The reaction O-H* + MoO2Cl2 → O-MoO2Cl* + HCl at a full inhibitor layer of 1,2,4-triazole (bound by triazole + OH* → C2H2N3* + H2O; 2.7 per nm²), less one molecule per cell, on amorphous Al2O3 with 7.2×10¹⁴ OH/cm² (1.11 nm² cell, gas at 10 Pa) was studied in transition-state theory on optB88-vdW//r2SCAN+rVV10 (remark: not checked against measurements; one patch of a glass that a learned potential made; the slab has a lower form; with estimated vibrations), where its log10(r_net / s⁻¹) per site at 250 °C, competing reactions neglected equals 4.2, its log10(r_net / s⁻¹) per site at 400 °C, competing reactions neglected equals 4.2 and its log10(r_net / s⁻¹) per site at 550 °C, competing reactions neglected equals 4.1.

polar orthorhombic (Pca21) HfO2 with Lu on 6.25% of the cation sites and compensating vacancies on 1.56% of the O sites (stress-free, one quasi-random Hf30Lu2O63 cell, uniform polarization reversal with oxygen crossing the cation planes, through Pbcm) was studied in r2SCAN meta-GGA (remark: not checked against measurements), where its polarization switching barrier equals 180.6 meV per formula unit, its end-point energy difference of the switching path (final minus initial) at fixed dopant arrangement equals 2.6 meV per formula unit and its half of the polarisation reversal 2P_s along the c-axis equals 68.3 μC cm⁻².

Within r2SCAN+rVV10, Si(nPr)(OMe)3 adsorbed on dried amorphous SiO2, with strained, exposed Si and 1.4 free OH per nm² (coverage 0.69 per nm², intact) (remark: one small patch, and a learned potential made the glass; the surface is metastable, as it has a lower form) is found to have an E_def,surf of 2.43 eV, a deformation energy of the adsorbate of 3.08 eV, an adsorbate-surface interaction energy E_int at the adsorbed geometry of -7.61 eV and a dispersion component of the adsorption energy from the nonlocal correlation functional of -0.53 eV.

Within r2SCAN+rVV10, a shorted capacitor of tetragonal (P4mm) PbTiO3 (001) between Pt(001) electrodes (17 cation planes thick, ending in TiO2, at -2% biaxial strain, fcc Pt strained to fit the film, abrupt single-domain model) (remark: this method missed its lab check; includes any change in the interface's bonding) is found to have a ΔφBn on switching P from pointing toward the electrode to pointing away from it of -0.22 eV, a Φn(P away from electrode) − Φn(P toward electrode), scaled to a thick film of -0.22 eV and an effective screening length of -0.009 Å.

the reaction chd* → cyclo[CH2CHCHCHCHCH]* + H* on Ru(0001) precovered with 9.8 O per nm² (1.02 nm² cell, chd: 1,3-cyclohexadiene) was studied in harmonic transition-state theory on optB88-vdW//rev-vdW-DF2 (remark: the same calculation in rev-vdW-DF2 missed its lab check on clean surfaces' barriers; an adsorbed state may be short-lived), where its log10(k_rev/s⁻¹) at 300 °C, per site at unit coverages equals 7.9.

Within HSE06 hybrid DFT, wurtzite Al0.67Sc0.33N with 12.5% Y on the cation sublattice (stress-free, one quasi-random Al26Sc16Y6N48 cell, single domain) (remark: the same calculation in r2SCAN+rVV10 missed its lab check) is found to have a piezoelectric tensor component d33 of 33.8 pm/V, a piezoelectric tensor component d31 of -12.5 pm/V, a piezoelectric tensor component d15 of -2.3 pm/V and an effective thin-film piezoelectric constant d33,f, clamped in plane, along c of 15.74 pm/V.

Within r2SCAN meta-GGA, an O atom (bonded to 2 In and 2 Zn; to 4 Zn without the defect; 1.55 Å from the defect) at an O vacancy holding one H (charge +1; as H on metal; the missing O was bonded to 3 In and 1 Zn; nearest metals In at 2.0 Å, In at 2.3 Å, In at 2.5 Å, Zn at 2.6 Å and Zn at 2.6 Å) in In-Zn-O in the amorphous phase (In:Zn at. ratio 1:1) (remark: not checked against measurements; a learned potential made the glass; without the cell's charged background, about 0.2 eV higher per unit of positive charge; with the core hole its sign may differ) is found to have an O 1s binding energy shift in the initial-state approximation, relative to the O mean in the pristine film of 0.03 eV and an initial-state oxygen 1s core-electron binding energy minus that of the same atom without the defect of 0.11 eV.

Within r2SCAN-D4//ωB97X-D3(BJ), the gas-phase dissociation dmp → (CH3)2NCH2CH2CH + H (parent molecule: 3-dimethylaminopropyl radical) (remark: not checked against measurements; a ground state's spin is unsure) is found to have a bond dissociation energy (BDE) at 0 K of 4.48 eV.

Within r2SCAN meta-GGA, Ta in the Mo Σ17 (530)[001] symmetric tilt GB (bcc) (one solute atom per 0.87 nm²) (remark: only its sign was checked against measurements) is found to have an effect of solute on work of separation, per solute atom, Rice-Wang (positive = cohesion-enhancing, negative = embrittling), without solute rearrangement to other surface sites of 0.18 eV and a change in work of separation per area, solute retained at the site exposed by cleavage of 0.03 J m⁻².

Within r2SCAN meta-GGA, a C interstitial defect in niobium in Im-3m, #229 (most stable site, C next to 6 Nb) (remark: rough, from a coarse k-mesh) is found to have a V_rel of 8.9 Å³.

Within r2SCAN+rVV10, one Pt atom on free-standing monolayer 1H-MoS2 with one S vacancy in the top face, under 2% biaxial tensile strain (remark: not checked against measurements) is found to have a permeation barrier through the sheet from the upper side, relative to the adsorption site where the atom lands of 4.58 eV and a bottom-to-top penetration barrier (Eb) from the as-landed adsorbed state of 1.78 eV.

Pbcn-phase HfO2 with Mn substituting 6.25% of the cations, compensated by O vacancies at 3.12% of O sites (stress-free, one quasi-random Hf30Mn2O62 cell) was studied in r2SCAN meta-GGA (remark: not checked against measurements), where its shortest pseudocubic lattice parameter equals 4.912 Å, its intermediate pseudocubic lattice constant equals 5.231 Å and its longest cell edge in the pseudocubic setting equals 5.722 Å.

Within HSE06 on r2SCAN geometries, a Zn atom (neighbours O at 1.80, 1.82 and 2.12 Å; nearest metal Zn at 2.80 Å; 2.61 Å from the defect) at an O vacancy (charge +1; the missing O was bonded to 2 Ga and 2 Zn; nearest metals Zn at 1.8 Å, Ga at 2.1 Å, Ga at 2.4 Å, Zn at 2.6 Å and Ga at 3.1 Å) in amorphous InGaZnO4 of low density (5.53 g/cm³) (remark: not checked against measurements; a learned potential made the glass; the isotropic part lacks core polarization; this form is never the stable one in HSE06) is found to have a ⁶⁷Zn Fermi contact coupling constant of -6.0 MHz, a principal ⁶⁷Zn HFCC (smallest in magnitude) of -5.5 MHz, an intermediate-magnitude principal value of the ⁶⁷Zn hyperfine tensor of -5.7 MHz and a largest-magnitude principal value of the ⁶⁷Zn hyperfine tensor of -6.8 MHz.

the reaction SiClI3* → SiI3* + Cl* on Ni/Si-terminated NiSi(111) was studied in harmonic transition-state theory on r2SCAN+rVV10//rev-vdW-DF2 (remark: the same calculation in rev-vdW-DF2 missed its lab check on barriers; the path may rise further; a lower path, on which other bonds change too, may exist; only an estimate, as no saddle converged), where its log10 of the rate constant of the forward reaction in s⁻¹ at 200 °C equals 8.0, its log10 of the rate constant of the forward reaction in s⁻¹ at 300 °C equals 8.8, its log10 of the rate constant of the forward reaction in s⁻¹ at 400 °C equals 9.4, its log10(k_rev/s⁻¹) at 300 °C, per site at unit coverages equals -8.2 and its log10 of the reactive sticking coefficient at 300 °C equals -1.9.

Within GGA-PBEsol, the Σ9 (110) twist grain boundary in fcc Ir (remark: the same calculation in r2SCAN missed its lab check) is found to have a grain-boundary energy, γGB of 2.203 J m⁻².

Within r2SCAN+rVV10//rev-vdW-DF2, the reaction CCCHCHCHCHCHO* + O* → CCCHCHCHCHCO* + OH* on Cu(111) (remark: the same calculation in rev-vdW-DF2 missed its lab check) is found to have an E_act vs. separately adsorbed reactants of 1.41 eV.

Within harmonic transition-state theory on rev-vdW-DF2, the reaction CH3CO* → CH3C* + O* on Al/Co-terminated CoAl(110) (remark: this method missed its lab check on barriers) is found to have a log10 of the rate constant of the forward reaction in s⁻¹ at 200 °C of 8.3, a log10 of the rate constant of the forward reaction in s⁻¹ at 300 °C of 9.1, a log10 of the rate constant of the forward reaction in s⁻¹ at 400 °C of 9.7 and a log10(k_rev/s⁻¹) at 300 °C, per site at unit coverages of 1.5.

Bi-doped polar orthorhombic ZrO2 (Pca2₁) with Bi on 18.8% of cation sites and charge-compensating vacancies on 4.69% of O sites (stress-free, one quasi-random Zr26Bi6O61 cell) was studied in r2SCAN+rVV10 (remark: a more distorted form of the stress-free polar phase is lower), where its V per cation equals 35.53 Å³ and its ⟨δ_polar⟩ of the anions from fluorite sites equals 0.247 Å.

Within GGA-PBEsol, LaPdCd in P-62m (r2SCAN structure) is found to have a Sharvin conductance per unit area through the (0001) plane of 0.503 ×10¹⁵ S/m², a Sharvin conductance per unit area through the (10-10) plane of 0.347 ×10¹⁵ S/m², a Sharvin conductance per unit area through the (11-20) plane of 0.349 ×10¹⁵ S/m² and a Sharvin conductance per unit area through the (10-11) plane of 0.490 ×10¹⁵ S/m².

Within r2SCAN+rVV10, Ca,O-codoped wurtzite Al0.67Sc0.33N with 2.08% of the cation sites occupied by Ca and 2.08% of the anion sites by O (stress-free, one quasi-random Al31Sc16CaN47O cell, lowest unconstrained path found for polarization reversal in 48 formula units) (remark: not checked against measurements) is found to have a polarization switching barrier of 65.0 meV per formula unit.

The reaction Ta-O + NH3 → Ta-NH2 + H-O of one molecule with one Ta-O bond in Ta2O5 in non-crystalline form (at one 2.02 Å bond picked as typical, with the attacked Ta bonded to 6 O, and the leaving O to 2 Ta at an angle of 167° to the bond) was studied in r2SCAN on r2SCAN+rVV10 geometries (remark: not checked against measurements; a learned potential made the glass; other bonds change too; the search is unsure in glasses with a metal), where its pre-reactive complex energy relative to the separated reactants (free molecule and empty glass) equals -0.61 eV.

Within r2SCAN with HSE06 band edges, a Ta interstitial defect in ordered In0.125Al0.875N in Cm, #8 (an ordered alloy, with the pure elements as reservoirs) (remark: a lower state may be missing; an unsure finite-size correction; not checked against measurements) is found to have a defect formation energy with EF halfway between the VBM and CBM of 6.99 eV and a most stable charge state with the Fermi level at midgap of 3 e.

N_O in amorphous In-Ga-Zn-O (In:Ga:Zn = 1:1:2) (at an O site originally bonded to Ga at 1.80 Å, Ga at 1.88 Å, Zn at 1.96 Å) was studied in HSE06 (relaxed in HSE06) (remark: a learned potential made the glass; not checked against measurements, and a related check on crystals missed; the RPA puts such levels lower in energy; one site in one model), where its transition level ε(+1/-1) measured down from the CBM equals 1.19 eV.

A F interstitial defect complexed with a Ga monovacancy in wurtzite gallium nitride in P63mc, #186 (charge -1, spin 1/2, about C1 symmetry, nucleus: Ga with 4 N at 1.93 to 1.95 Å, 1.93 Å from the atom with the most spin) was studied in PBEsol on HSE06 geometries, where its atomic spin population (Voronoi partitioning) equals 0.000 electrons.

H2S on 1 ML CH3-capped Si(111) (one CH3 atop each top Si) (coverage 0.87 per nm², intact) was studied in ωB97M-V//r2SCAN+rVV10 (remark: not checked against measurements), where its energy of adsorption, negative when adsorption is favorable equals -0.14 eV.

Within ωB97M-V//ωB97X-D3(BJ), gaseous SnMe3(GeH3) (name: (germyl)trimethyltin) is found to have a cation energy change on optimisation from the neutral molecule's geometry of -0.88 eV.

Within r2SCAN+rVV10, single Ru atom on suspended graphene with one C vacancy and N substituted at all 3 rim sites (at the transition state for passing through) is found to have an out-of-plane distance from the center plane of the sheet of 0.34 Å, a QB(Ru) of 0.93 e, a Hirshfeld-partitioned spin magnetization on Ru of 0.69 μ_B, a total spin moment of the cell of 1 μ_B, a minimum Ru–N distance of 1.82 Å and a minimum Ru–C distance of 2.33 Å.

Within ωB97M-V//ωB97X-D3(BJ), gaseous BCl2(NMe2) (name: dichloro(dimethylamino)borane) (remark: the ion is at best metastable) is found to have a B-centred 2p character of the orbital holding the additional electron in the structurally relaxed anion of 38 %, a B-centred 2s character of the orbital holding the additional electron in the structurally relaxed anion of 16 %, a Cl-centred 3p character of the orbital holding the additional electron in the structurally relaxed anion of 13 %, a N-centred 2p character of the orbital holding the additional electron in the structurally relaxed anion of 10 %, a contribution from outside the free atoms' occupied shells to the extra electron's orbital in the optimised anion of 17 % and an rms radius of the added electron's orbital at the anion equilibrium geometry of 2.2 Å.

The reaction Mo(NMe2)4 → C8H23MoN4* + H* (by C-H scission; Mo(NMe2)4 = tetrakis(dimethylamido)molybdenum) at a full inhibitor layer of bis(dimethylamino)dimethylsilane (bound by SiMe2(NMe2)2 → SiC4H12N* + C2H6N*; 1.3 per nm²) on bare W(110) surface (1.48 nm² cell) was studied in optB88-vdW//r2SCAN+rVV10 (remark: not checked against measurements), where its ΔE‡ relative to the separated reactants equals 0.96 eV, its activation barrier relative to the adsorbed state equals 1.80 eV, its increase in TS energy caused by the inhibitor, relative to the uninhibited surface, each at its best site equals 4.60 eV and its reaction energy from the separated reactants to the adsorbed products equals 0.22 eV.

the gas-phase dissociative ionization e⁻ + GeMe3Cl → GeMe2Cl + CH3⁺ + 2 e⁻ was studied in B2GP-PLYP-D3(BJ)//ωB97X-D3(BJ) (remark: not checked against measurements), where its thermochemical reaction threshold ΔE(0 K) equals 13.15 eV.

Within harmonic transition-state theory on r2SCAN+rVV10//rev-vdW-DF2, the reaction Si2H6* → 2 SiH3* on Si-terminated tetragonal MoSi2(112) precovered with 7.3 O per nm² (1.24 nm² cell) (remark: the same calculation in rev-vdW-DF2 missed its lab check on clean surfaces' barriers; the surface itself rearranges; the layer rearranges into a lower form than its reference; the layer has a lower arrangement that the search missed; counts from the reactant's rearranged layer; may include a further rebuilding of the surface; DFT didn't follow the whole path) is found to have a log10 of the rate constant of the forward reaction in s⁻¹ at 200 °C of 6.6, a log10 of the rate constant of the forward reaction in s⁻¹ at 300 °C of 7.6, a log10 of the rate constant of the forward reaction in s⁻¹ at 400 °C of 8.2 and a log10(k_rev/s⁻¹) at 300 °C, per site at unit coverages of -7.5.

Within DD-PBE0 on HSE06 geometries, an oxygen divacancy in ferroelectric orthorhombic hafnium oxide (charge -1, spin 1/2, on the O site with 4 Hf at a mean 2.18 Å and the O site with 4 Hf at a mean 2.18 Å, about C1 symmetry, nucleus: Hf with 5 O at 2.04 to 2.26 Å, 3.26 Å from the atom with the most spin) (remark: hardly checked against measurements for such a metal; this charge is never the stable one; the electron may be partly the host's own; the orbital term is left out, and may be large; the isotropic part lacks core polarization) is found to have an isotropic hyperfine coupling constant of ¹⁷⁷Hf of 81.3 MHz and a ¹⁷⁷Hf anisotropic hyperfine parameter b (A∥ = a + 2b) of 6.21 MHz.